First-principles data

When LaIrAs in I4_1md (r2SCAN structure) is calculated with LAK + Boltzmann transport with a constant mean free path (remark: the same calculation in r2SCAN missed its lab check), the 295 K Hall concentration (unsigned, from the mean Hall coefficient) is 2.42 ×10²² cm⁻³ and the Hall mobility per nm of mean free path at 295 K is 1.18 cm² V⁻¹ s⁻¹.
When one Cs atom on free-standing graphene with a four-atom hole (one C and its three neighbours) whose 6 rim atoms each carry one H is calculated with HSE06+rVV10 on r²SCAN+rVV10 geometries (remark: not checked against measurements), the E_b for penetration through the sheet, from the landing site is 3.24 eV.
We ran B2GP-PLYP-D3(BJ)//ωB97X-D3(BJ) on dissociative ionization of gaseous Co(SiH3)(CO)3 to Co(CO)3⁺ + SiH3 + 2e⁻ by electron impact (remark: not checked against measurements; the double hybrid and the other functionals disagree) and found that its thermodynamic energy threshold E_thr at 0 K is 11.13 eV.
We ran transition-state theory on rev-vdW-DF2//r²SCAN+rVV10 on the reaction O-H* + Ru(tmm)(CO)3 → O-Ru(CO)3(tmm·H)* (Ru(tmm)(CO)3 = tricarbonyl(trimethylenemethane)ruthenium) at a full inhibitor layer of aniline (bound by aniline + OH* → C6H6N* + H2O; 4.5 per nm²) on amorphous Al2O3 with 7.2 OH per nm² (1.11 nm² cell, gas at 10 Pa) (remark: not checked against measurements; from a constrained structure, not a true saddle; one patch of a glass that a learned potential made; the final products' energy is unknown; the slab has a lower form; with estimated vibrations) and found that its log₁₀ of the net reaction rate per surface site (s⁻¹) at 150 °C, side reactions ignored is -99.6, its log₁₀ of the net reaction rate per surface site (s⁻¹) at 250 °C, side reactions ignored is -80.9 and its log₁₀ of the net reaction rate per surface site (s⁻¹) at 350 °C, side reactions ignored is -68.2.
We ran r²SCAN on HSE06 geometries on a substitutional gold dopant (Au_Si) in diamond cubic Si in Fd-3m (charge 0, spin 1/2, about C1 symmetry, nucleus: Si with 4 Si at 2.35 to 2.36 Å, 5.96 Å from the atom with the most spin) (remark: not the lowest state that a search found; the ground state is unsure; the isotropic part lacks core polarization) and found that its ²⁹Si isotropic hyperfine coupling constant is -18.8 MHz and its ²⁹Si anisotropic HFCC A_aniso (A∥ = A_iso + 2A_aniso) is -3.52 MHz.
We ran HSE06 on r²SCAN+rVV10 geometries on P42/nmc-phase HfO2 whose cation sites are 6.25% Gd and whose O sites are 1.56% vacant, the vacancies compensating the dopant (clamped to the polar phase's (111) plane at 0% biaxial strain, in its own lowest orientation, one quasi-random Hf30Gd2O63 cell) (remark: not checked against measurements; the tetragonal cell is distorted, and is tetragonal only on average; 4f levels left out) and found that its calculated energy band gap (counting any defect levels) is 6.14 eV.
When CH3CHO/Ir(111) is calculated with rev-vdW-DF2 (remark: this method missed its lab check), the adsorption energy E_ads (negative = bound) is -0.92 eV and the E_form (ref. CH4(g), H2O(g), H2(g)) is 1.63 eV.
We ran HSE06 on r²SCAN geometries (VASP) on substitutional S solute on the As site at a coherent (111) twin boundary in GaAs in F-43m (a rotation twin, charge +1) (remark: not checked against measurements; uncertain by about 0.005 eV from the potential step across the fault) and found that its dopant segregation energy at the site closest to the fault plane, taken from the side of the polar fault with the lower dopant energy, negative values meaning segregation is favored is -0.018 eV.
We ran transition-state theory with Eckart tunneling on CCSD(T)//ωB97X-D3(BJ) on the gas-phase silylation BCl3 + SiHCl3 → BCl2SiCl3 + HCl (remark: not checked against measurements) and found that its log10 of the bimolecular rate constant in cm³/(molecule·s) at 100 °C (high-pressure limit) is -42.1, its log10 of the bimolecular rate constant in cm³/(molecule·s) at 200 °C (high-pressure limit) is -36.2, its log10 of the bimolecular rate constant in cm³/(molecule·s) at 300 °C (high-pressure limit) is -32.4 and its log10 of the bimolecular rate constant in cm³/(molecule·s) at 400 °C (high-pressure limit) is -29.7.
When the gas-phase dissociation BH(NMe3) → BH + NMe3 is calculated with CCSD(T)//ωB97X-D3(BJ) (remark: not checked against measurements; a ground state's spin is unsure), the bond strength (BDE, 0 K) is 1.05 eV.
When near-interfacial V_O in an amorphous Al2O3/InGaZnO4 bilayer, both layers amorphous (1.2 Å into the amorphous Al2O3 from interface 1) is calculated with HISS (remark: one site in one model; a metastable level in HSE06; includes a wider rearrangement of the stack; the same calculation in HSE06 missed its lab check), the (+1/0) charge transition level above the a-InGaZnO4 VBM is 2.94 eV.
We ran r²SCAN+rVV10//rev-vdW-DF2 on a (1 1 1)-oriented NiSi surface in Pnma (outer planes as cut: Ni/Ni/Si/Ni at depths of 0.0/0.3/1.0/1.2 Å, axes: 5.2 × 3.4 × 5.6 Å) (remark: not checked against measurements) and found that its specific surface energy (at mid-range chemical potentials) is 2.37 J/m2.
We ran RPBE//rev-vdW-DF2 on Ta(C2H4)(CH3)3Cl* dissociation to Ta(CH3)3Cl* + C2H4* on Al3Ta(110)-Al (remark: this method puts whole depositions too far uphill) and found that its energy of reaction with all species adsorbed separately is -0.72 eV.
When an individual Ti atom on the (110) surface of Mo is calculated with r²SCAN+rVV10, the minimum adatom–Mo distance in the ground-state adsorption geometry is 2.53 Å, the vertical distance above the outermost atom of the clean surface, at the minimum-energy site is 1.96 Å, the Bader partial charge at the energetically preferred site is 0.76 e and the abs(m_s) of the adatom from Hirshfeld partitioning, lowest-energy adsorption site is 1.17 μ_B.
When tetragonal (P42/nmc) HfO2 with Cd on 3.12% of the cation sites and compensating vacancies on 1.56% of the O sites (stress-free, one quasi-random Hf31CdO63 cell) is calculated with DFT (LDA) (remark: not checked against measurements), the short lattice constant of the pseudocubic cell is 5.012 Å, the intermediate axis length of the pseudocubic unit cell is 5.012 Å and the longest pseudocubic lattice constant is 5.099 Å.
When CH(ads) on Ru(10-11) (0.93 nm² cell) is calculated with RPBE//rev-vdW-DF2, the average formation energy per adsorbate with respect to CH4 and H2 gases, 1.1 adsorbates/nm² is 0.40 eV, the average formation energy per adsorbate with respect to CH4 and H2 gases, 4.3 adsorbates/nm² is 0.53 eV, the average formation energy per adsorbate with respect to CH4 and H2 gases, 7.6 adsorbates/nm² is 0.76 eV, the average formation energy per adsorbate with respect to CH4 and H2 gases, 9.7 adsorbates/nm² is 0.87 eV, the average formation energy per adsorbate with respect to CH4 and H2 gases, 11.9 adsorbates/nm² is 1.02 eV and the average formation energy per adsorbate with respect to CH4 and H2 gases, 15.1 adsorbates/nm² is 1.29 eV.